formula	symmetry	system	functional	remark	result
Ac2O2(CN2)	Cmce	-	r2SCAN meta-GGA	-	magnetization M 0.00 μB/atom
RbV3O8	P2_1/m	-	r2SCAN+rVV10	-	computed band gap 2.32 eV
K16Mg15AlTe16SCl15	P1	non-spin-polarized	r2SCAN+rVV10	-	mean atomic volume 29.8 Å³ per atom
ScTa2N3	P63/mmc	-	r2SCAN meta-GGA	-	mean atomic volume 10.7 Å³ per atom
Co6NbTe4	P4/mmm	-	r2SCAN meta-GGA	-	ΔEf 0.11 eV atom⁻¹
LaMgAlSiN4	I-4	-	r2SCAN meta-GGA	-	bulk modulus 153 GPa
Sr2Ga	Pnma	(001) surface	r2SCAN meta-GGA	on (001), next to Sr	r2SCAN CH4(g) dissociative chemisorption barrier 0.95 eV; r2SCAN CH4* dissociation barrier 1.07 eV; r2SCAN transition-state energy for CH4 dissociation 0.95 eV
ZrIn	Cmcm	-	r2SCAN meta-GGA	-	density 7.55 g/cm^3; atomisation energy per atom 4.39 eV atom⁻¹; total density of states (TDOS) at EF 0.674 per eV per atom
Pb6Y2HfSn2Te13(10-1) slab	P-1	-	r2SCAN+rVV10	-	specific surface energy 0.39 J/m2
LiLaYTiO5Cl	P4/nmm	-	HSE06 hybrid DFT	-	computed band gap 3.29 eV
HfFeAl	Cmcm	-	r2SCAN meta-GGA	-	current spin polarization (I_maj − I_min)/(I_maj + I_min) 9 %; minimum plasma energy ħω_p over all directions 2.64 eV; largest principal plasma frequency 3.23 eV; resistivity–MFP product 18.2 10⁻¹⁶ Ω m²; ρ0λ along the optimal transport axis 15.3 10⁻¹⁶ Ω m²; resistivity scaling figure of merit ρ0 × λ (worst axis) 22.7 10⁻¹⁶ Ω m²
RbCa2AsI2	P-3m1	Te on I's site	the study of a defect (r2SCAN+rVV10, against HSE06's band edges, with one trapped carrier's self-interaction removed)	-	ΔHf of the defect at EF = E_VBM + Eg/2 in its most favorable growth limit 0.26 eV